| Compound | System | Functional | Remark | Greatest depth of the O (below the host's highest atom, negative above it) [Å] | Closest approach of the projectile to any F atom [Å] | Closest approach of the projectile to any H atom [Å] | Closest approach of the projectile to any N atom [Å] | Closest approach of the projectile to any Si atom [Å] |
|---|---|---|---|---|---|---|---|---|
| restructured variant of non-crystalline Si3N4 carrying both NH and F | one impact of a neutral 5 eV O atom, incident along the normal, on a line that passes 1.77 Å from H 0.7 Å above the top and 1.30 Å from N at the top, slab at 0 K | r2SCAN molecular dynamics | one trajectory, not a mean; a learned potential made the glass | 0.18 | 2.88 | 1.72 | 1.39 | 1.39 |